DFT results

| Crystal | System | Functional | Remark | Result |
|---|---|---|---|---|
| bare GaN(10-10) | etch step *GaF + HF(g) → *GaF-F + H (on 1 N) (HF splitting its H-F bond; once the site has reacted with 1 HF), 0.99 nm² cell | r2SCAN+rVV10 | - | highest occupied level of the slab (before the step, relative to vacuum) -6.35 eV; lowest unoccupied level of the slab (before the step, relative to vacuum) -4.37 eV |
| gaseous SiH | name: silylidyne radical | binary-encounter-Bethe (BEB) theory on Hartree-Fock orbitals with an ωB97M-V threshold | not checked against measurements | total electron-impact ionization cross section at 50 eV 4.99 Å²; total electron-impact ionization cross section at 70 eV 4.72 Å²; total electron-impact ionization cross section at 100 eV 4.19 Å²; total electron-impact ionization cross section at 200 eV 2.92 Å²; total electron-impact ionization cross section at 500 eV 1.55 Å²; total electron-impact ionization cross section at 1000 eV 0.902 Å² |